First-principles data

| Crystal | Symmetry | Case | Theory | Remark | net magnetic moment μ [μB/atom] |
|---|---|---|---|---|---|
| VMnGaC | P-3m1 | - | DFT (LDA) | - | 0.5 |
| Co4SnGe | Pmc2_1 | - | DFT-r2SCAN | - | 0.6 |
| Y3TiCo8 | R3m | - | OFR2 | doubtful | 0.6 |
| Sr2Mn4Si3Ge | Amm2 | - | optB86b-vdW | - | 0.8 |
| BaFeSbO6 | P312 | spins alternating (10-11) planes | OFR2 | - | 0.0 |
| Co2Fe | I4/mcm | - | DFT-PBEsol | - | 1.6 |
| CrMn3P4 | Pm | - | DFT-HSE06 | - | 0.9 |
| SrMnCdP | P4/nmm | on the lattice of SrMnZnP | DFT-PBEsol | - | 0.3 |
| CoCuP | F-43m | on the lattice of CoCuAs | WC | - | 0.0 |
| Cu2VTe3 | P2_1/m | - | r²SCAN+D3(BJ) | - | 0.2 |
| MnCu5As | P4/mmm | - | DFT-r2SCAN | - | 0.6 |
| TaVPd10 | C2/m | - | DFT-PBEsol | - | 0.1 |
| BiCrCl6 | C2 | on the lattice of BiCrBr6 | MGGAC | - | 0.4 |
| double perovskite LiLa2RuO6 | - | +1.2% biaxial strain in the (001) plane | DFT-r2SCAN | - | 0.3 |
| Y5Rh2O12 | C2/m | at 16 GPa | DFT-HSE06 | - | 0.2 |
| CrMnCu6 | P4/mmm | - | DFT (LDA) | not the ground state | 1.0 |